{"compound": "AgBSe2", "space_group": "C2/c", "method": "DFT (PBEsol)", "hole effective mass (harmonic mean over directions) [m0]": 0.562, "shear modulus (VRH average) [GPa]": 14.80, "Young's modulus (Voigt–Reuss–Hill average) [GPa]": 36.75, "highest Γ-point phonon frequency of the simulation cell [cm^-1]": 714.1, "Poisson's ratio from the Hill-averaged bulk and shear moduli": 0.241, "longitudinal acoustic velocity (polycrystalline average) [km/s]": 2.799}
{"compound": "BaScAgTe3", "space_group": "Cmcm", "method": "DFT (PBEsol)", "remark": "doubtful: the gap is so narrow that the bands may be inverted", "hole effective mass (harmonic mean over directions) [m0]": 0.243}
{"compound": "Mg2CdZnS4", "space_group": "I-42m", "method": "TASK", "hole effective mass (harmonic mean over directions) [m0]": 0.634}
{"compound": "Ga2Al2Te3SSe2", "space_group": "P1, no. 1", "method": "HISS", "hole effective mass (harmonic mean over directions) [m0]": 0.782, "mixing enthalpy with respect to Cm GaAlS2Se and Cm GaAlTe2Se [meV per atom]": 12.74}